Simulation summary

When a (501)-oriented surface of cubic W (tungsten) [Im-3m] (unreconstructed, vicinal to (100)) is calculated with GGA-PBEsol (remark: not checked against measurements), the work function is 4.12 eV. When W (Im-3m) is measured, the work function is 4.6 eV (polycrystal, approximate value). We ran r2SCAN+rVV10 on AlN:Y (8.33 cat%), layered hexagonal structure with the layers fixed flat (clamped to the wurtzite phase's (0001) plane at -2% biaxial strain, one quasi-random Al44Y4N48 cell) and found that its volume per cation site is 19.46 Å³, its c/a ratio is 1.504 and its mean in-plane stress (positive if tensile) is -44.4 GPa. We ran DD-r2SCAN on Se on O's site in β-Ga2O3 [C2/m] (on the O site with 4 Ga neighbours at a mean 2.01 Å, net spin 0 μB at charge +4 and 1 μB at charge +3, in a metastable form at charge +3) (remark: it has rearranged away from the named sites; one charge is never the lowest (negative U); an unsure charge correction; such values missed their lab check) and found that its relaxation energy (charge +4, from the geometry of charge +3) is 2.18 eV, its Huang Rhys factor (charge +4, from the geometry of charge +3) is 62, its effective phonon energy (charge +4, along the +4/+3 configuration coordinate) is 32 meV and its effective phonon energy (charge +3, along the +4/+3 configuration coordinate) is 38 meV. We ran r²SCAN on substitutional Mn at the Al site of the Σ5 (210)[001] symmetric tilt grain boundary in CsCl-type RuAl (substituting on the most compressed Al site, one solute atom per 1.19 nm²) (remark: not checked against measurements) and found that its segregation energy from a substitutional site in bulk RuAl (negative if bound) is 0.61 eV. We ran r2SCAN-D4//ωB97X-D3(BJ) on the gas-phase insertion Ru(CH3)Cp(CO)2 + SiCl2 → Ru(SiCl2CH3)Cp(CO)2 (remark: the same calculation in ωB97M-V missed its lab check on transition metals' reaction enthalpies) and found that its reaction enthalpy at 298 K is -315.8 kJ/mol. We ran r2SCAN on HSE06 geometries on a defect pair of hafnium substituting for aluminum and magnesium substituting for aluminum (Hf(Al)–Mg(Al)) in theta-alumina [C2/m] (charge -1, spin 1/2, on the Al site with 6 O at a mean 1.93 Å and the Al site with 6 O at a mean 1.93 Å, about C1 symmetry, nucleus: Al with 4 O at 1.75 to 1.79 Å, 3.0 Å from the atom with the most spin) and found that its quadrupole coupling eQVzz/h of ²⁷Al is -5.05 MHz and its net spin on the atom (in its Voronoi cell) is 0.095 electrons. We ran LAK on r2SCAN geometries on an O atom (bonded to 1 In and 2 Ga at 1.83 to 2.27 Å) in amorphous indium gallium zinc oxide with an atomic ratio of In:Ga:Zn = 3:2:1 (defect-free, quenched sample 4) (remark: such values missed their lab check; a learned potential made the glass) and found that its quadrupole coupling C_Q of ¹⁷O is -5.31 MHz. We ran r2SCAN+rVV10 on a C atom (bonded to H, 2 C and Hf; one of 5 alike) of intact adsorbed HfCp(NMe2)3 on p(2×2) asymmetric-dimer phase of clean Si0.5Ge0.5(100) (coverage 0.82 per nm²) (remark: one random arrangement of the alloy; partly dissociated, with a bond stretched by over 18%; at best metastable, as a reacted form is lower) and found that its bond length C-H is 1.08 Å, its shortest bond length C-C is 1.41 Å, its longest bond length C-C is 1.42 Å, its bond length C-Hf is 2.52 Å and its height above the adsorbate-free surface's top heavy atom is 3.8 Å. We ran r²SCAN on an In atom (bonded to 5 O; to 6 O without the defect; 2.67 Å from the defect) at an O vacancy (charge +2; the missing O was bonded to 3 In and 1 Ga; nearest metals Ga at 2.0 Å, In at 2.3 Å, In at 2.7 Å, In at 2.8 Å and In at 3.1 Å) in amorphous In-Ga-O with In:Ga = 3:1 (remark: not checked against measurements; a learned potential made the glass; without the cell's charged background, about 0.2 eV higher per unit of positive charge; with the core hole its sign may differ) and found that its initial-state In 1s binding-energy shift (relative to its element's mean in the defect-free film) is 0.61 eV and its initial-state In 1s binding-energy shift (relative to the same atom without the defect) is 0.41 eV. We ran ωB97X-D3(BJ) on the reactant complex of the gas-phase protolysis Rh(C2H4)2(acac) + PH3 → Rh(C2H4)2(PH2) + Hacac (singlet; Hacac: acetylacetone (enol), acac: acetylacetonate) and found that its entropy at 298 K and 1 bar relative to the separated reactants is -149.4 J/(mol K) and its total Hirshfeld charge on the first reactant's atoms is -0.21 e. We ran r2SCAN on HSE06 geometries on sulfur substituting for oxygen (S(O)) in monoclinic zirconia [P21/c] (charge +3, spin 1/2, on the O site with 3 Zr at a mean 2.09 Å, about C1 symmetry, nucleus: S with 1 O at 1.64 Å and 4 Zr at 2.52 to 3.09 Å, part of the defect and with the most spin) (remark: this charge is never the stable one) and found that its net spin on the atom (in its Voronoi cell) is 0.509 electrons. When the reaction Si2H6* → 2 SiH3* on Ru/Si-terminated CsCl-type RuSi(110) precovered with 7.2 Cl per nm² (0.97 nm² cell) is calculated with rev-vdW-DF2 (remark: not checked against measurements; the surface itself rearranges; the layer rearranges into a higher form than its reference, and a lower one may exist), the reaction energy (each species adsorbed separately) is 0.08 eV. When (K, Ta) co-doped Ruddlesden-Popper Sr4Ti3O10 (2 K on Sr sites and 2 Ta on Ti sites per 2 formula units) (lowest arrangement found, stress-free, space group C2) is calculated with r2SCAN+rVV10 (remark: not checked against measurements; the Ruddlesden-Popper cell can't hold tilts that may lower it), the mean bond length of Ta is 1.974 Å, the shortest bond of Ta is 1.884 Å, the effective coordination number of Ta is 5.8, the largest displacement of Ta from its ideal site is 0.14 Å and the largest displacement of O from its ideal site is 0.33 Å. When W on Sb's site in orthorhombic Sb2Se3 [Pnma] (on the 4c site with 5 Se neighbours at a mean 2.84 Å) is calculated with HSE (remark: this charge state isn't settled), the distance from the W atom to its nearest neighbour, Se (charge +3) is 2.27 Å, the displacement of the W atom from the lattice site (charge +3) is 0.73 Å, the distance from the W atom to its nearest neighbour, Se (charge +2) is 2.27 Å, the displacement of the W atom from the lattice site (charge +2) is 0.78 Å, the distance from the W atom to its nearest neighbour, Se (charge 0) is 2.47 Å and the displacement of the W atom from the lattice site (charge 0) is 0.29 Å. We ran HSE on a defect pair of zinc substituting for gallium and an arsenic vacancy (Zn(Ga)–V(As)) in GaAs (gallium arsenide) (in its lowest form at each charge) and found that its change in formation energy at a hydrostatic volume change of -1.5% (charge +2, Fermi level at the valence band top) is 138 meV, its change in formation energy at a hydrostatic volume change of +1.5% (charge +2, Fermi level at the valence band top) is -142 meV, its change in formation energy at -2% biaxial strain in the (001) plane in the most favourable orientation (charge +2, Fermi level at the valence band top) is 333 meV, its change in formation energy at +2% biaxial strain in the (001) plane in the most favourable orientation (charge +2, Fermi level at the valence band top) is 24 meV, its change in formation energy at -1% strain under uniaxial stress along [110] in the most favourable orientation (charge +2, Fermi level at the valence band top) is 156 meV and its change in formation energy at +1% strain under uniaxial stress along [110] in the most favourable orientation (charge +2, Fermi level at the valence band top) is 0 meV. We ran HSE06 ΔSCF on an O atom (bonded to 3 Hf at 2.05 to 2.14 Å; 5.1 Å from the defect's centre; 5.8 Å into the amorphous HfO2 from the other interface) at an O vacancy (charge 0; 5.1 Å into the amorphous HfO2 from the interface) in a stack of HfO2 on Al2O3 (both amorphous) (remark: atoms' shifts narrowly missed their lab check; one small model of the interface) and found that its core-level O 1s binding-energy shift (relative to the mean line inside the amorphous HfO2 without the defect) is -0.40 eV. We ran r2SCAN+rVV10 on a C atom (in C5H5Ru; bonded to H, 2 C and Ru; one of 5 alike) of the adsorbed product of the step RuCp2 → Ru(C5H5)* + C5H5* on Pt(111), with a quarter layer of O in fcc hollows (2×2) (coverage 0.94 per nm²) (remark: the program warned about the relaxation's electronic state; the product may have lower forms) and found that its bond length C-H is 1.08 Å, its bond length C-C is 1.43 Å, its bond length C-Ru is 2.14 Å and its height above the adsorbate-free surface's top heavy atom is 3.2 Å. When the gas-phase dissociative ionization e⁻ + PhCF3 → C7H5F2⁺ (SMILES F[C](F)c1ccccc1) + F + 2 e⁻ (parent molecule: trifluoromethylbenzene) is calculated with CCSD(T)//ωB97X-D3(BJ), the thermochemical threshold energy at 0 K is 12.06 eV. When a Hf atom (bonded to 4 Cl, and to 2 Ta of the surface) of intact adsorbed HfCl4 on adsorbate-free Ta(110) (coverage 0.81 per nm²) is calculated with r2SCAN on r2SCAN+rVV10 geometries (remark: partly dissociated, with a bond stretched by over 18%), the Bader charge of Hf (ground state) is 1.33 e, the Bader charge of Hf (with the core hole, counting its charge) is 0.88 e and the adsorbate's gain of Bader electrons with the core hole (which overstates the charge transfer) is 1.33. When the Al-Ti complex formed by replacing two Ru atoms with one Al and one Ti in hexagonal Ru (ruthenium) [P63/mmc] (96-site supercell, 3.77 Å apart, on lattice sites 3.79 Å apart, sharing 4 host neighbours) is calculated with r²SCAN (remark: this method missed its lab check on indium's pairs in Cu and Ag), the binding energy (positive if they attract) is -0.034 eV. When the gas-phase reaction Hf(SiH3)4 → Hf(SiH3)3 + SiH3 is calculated with a collision-limit estimate on r2SCAN-D4//PBE0-D3(BJ) (remark: not checked against measurements), the log10 of an upper bound on the high-pressure rate constant in s⁻¹ (400 °C) is -0.1. When an O atom (in CH3AlClO3; bonded to O and C; accepting an H bond from O) of the adsorbed product of the step O-AlMeCl* + O3 → O-AlCl(CH2-OOOH)* (earlier: AlMe2Cl monomer binds at O-H and loses Me as CH4) on α-cristobalite SiO2(101) slab with single (Q3) silanols at a coverage of 4.9 nm⁻² (coverage 0.61 per nm²) is calculated with HSE06 ΔSCF on r2SCAN+rVV10 geometries (remark: its lab check passed, but had no case like this; the product may have lower forms), the core-level O 1s binding energy (from the vacuum level of the adsorbate-free surface, calibrated to one measured line) is 539.98 eV and the core-level O 1s binding-energy shift (relative to the substrate's own line) is 2.03 eV. We ran r2SCAN+rVV10 with HSE06 band edges on Y on Al's site in Al4Sb3As [P-43m] (an ordered alloy, with the pure elements as reservoirs) (remark: not checked against measurements) and found that its formation energy with Fermi level in mid gap is -0.37 eV and its most stable charge with Fermi level in mid gap is 0.00 e. When titanium in an interstitial position (Ti(i)) in monoclinic Al7BN8 [Cm] (an ordered alloy) is calculated with r2SCAN with HSE06 band edges (remark: a lower state may be missing; the guest may have taken a host atom's site; a charge may not be stable), the zero phonon line (hole capture at charge +1) is 3.18 eV, the relaxation energy (hole capture at charge +1) is 0.72 eV, the mean phonon energy (hole capture at charge +1) is 85 meV, the lower bound on the Huang Rhys factor (hole capture at charge +1) is 8.5, the classical barrier to nonradiative capture (hole capture at charge +1) is 2.10 eV and the emission width at 300 K (hole capture at charge +1) is 0.60 eV. When the reaction ZrI* + F* + SiI4(g) → ZrI2* + SiFI3(g) at a top Zr atom (originally bonded to 6 F) on ZrF4(-111) in the β phase (1.80 nm² cell) is calculated with RPBE//r2SCAN+rVV10 (remark: not checked against measurements), the reaction energy of the ligand's uptake is 0.65 eV. We ran ωB97M-V/SMD//B3LYP-D4 with no outer waters on aqueous [Co(CH2N5)(OH)(H2O)4]⁺ (octahedral, singlet, ligand bound by 1 ring N; ligand, in any protonation state: 5-aminotetrazolate) (remark: a structure keeps a stray imaginary mode) and found that its intrinsic atomic orbital charge on Co is 1.43 e, its intrinsic atomic orbital charge on the 5-aminotetrazolate ligand is -0.57 e, its mean intrinsic atomic orbital charge per water ligand is 0.17 e, its intrinsic atomic orbital charge on the hydroxide ligand is -0.54 e and its intrinsic atomic orbital charge on the most positive H is 0.447 e. We ran DD-PBE0 on HSE06 geometries on tungsten substituting for gallium (W(Ga)) in GaP (gallium phosphide) (charge +1, spin 1, about Td symmetry, nucleus: P with 1 W at 2.36 Å and 3 Ga at 2.40 Å, 2.36 Å from the atom with the most spin, mean of 4 alike) and found that its net spin on the atom (in its Voronoi cell) is 0.030 electrons. We ran r²SCAN on Sb replacing Si at the coincidence interface between Si-terminated NiSi2(111) and Si-terminated 3C-SiC(111) (one solute atom per 1.13 nm², matched at 9:13 surface cells, rotated by 13.9°, SiC strained by 2.9% and 2.9%) (remark: not checked against measurements; an idealized interface, with no sites tried inside the SiC; the conductor would break within itself first) and found that its free-surface segregation energy from a substitutional site in bulk NiSi2 (negative if bound) (solute on the NiSi2 fracture surface) is -2.58 eV. We ran HSE06 on r2SCAN geometries on a Ga atom (with a share of the trapped electrons; neighbours O at 1.88, 1.88 and 1.93 Å; nearest metal Ga at 2.78 Å; 1.5 Å from the defect) at an O vacancy (charge 0; the missing O was bonded to 2 In and 2 Ga; nearest metals Ga at 1.5 Å, In at 1.8 Å, In at 2.2 Å, Ga at 2.5 Å and Ga at 3.7 Å) in amorphous In-Ga-O with In:Ga = 1:2 (remark: such values missed their lab check; a learned potential made the glass) and found that its quadrupole coupling C_Q of ⁷¹Ga is 23.5 MHz and its field-gradient asymmetry η is 0.39. When an In atom (with a share of the trapped electrons; neighbours O at 2.21, 2.22, 2.34 and 2.64 Å; nearest metal Ga at 3.09 Å; 1.89 Å from the defect) at an O vacancy (charge 0; the missing O was bonded to 2 In and 1 Zn; nearest metals In at 1.9 Å, Zn at 2.3 Å, Zn at 2.6 Å, In at 2.7 Å and Zn at 3.2 Å) in amorphous indium gallium zinc oxide with an atomic ratio of In:Ga:Zn = 2:1:2 is calculated with r²SCAN (remark: such values missed their lab check, which had only other elements; a learned potential made the glass; it may ionize in a larger cell), the quadrupole coupling C_Q of ¹¹⁵In is -191 MHz and the field-gradient asymmetry η is 0.32. When a Ga dangling bond (backed by two As and one O) with Ge in place of the Ga near the interface of Al2O3 on cation-terminated In0.5Ga0.5As(001) (0.4 Å into the In0.5Ga0.5As from interface 1, the upper cation-terminated (001) face of In0.5Ga0.5As against Al2O3) is calculated with HSE (remark: one site in one model), the net spin moment (charge state 0) is 0.00 μB, the length of the Ge atom's shortest bond, to O (charge state 0) is 1.912 Å and the intrinsic atomic orbital (IAO) charge of the Ge atom (charge state 0) is 0.48 e. When P42/nmc-phase Hf0.5Zr0.5O2 whose cation sites are 3.12% Sr and whose O sites are 1.56% vacant, the vacancies compensating the dopant (clamped to the polar phase's (111) plane at +2% biaxial strain, in its own lowest orientation, one quasi-random Zr16Hf15SrO63 cell) is calculated with GGA-PBEsol (remark: the same calculation in r2SCAN+rVV10 missed its lab check; the tetragonal cell is distorted, and is tetragonal only on average), the energy relative to the polar Pca21 film is 17.8 meV per formula unit.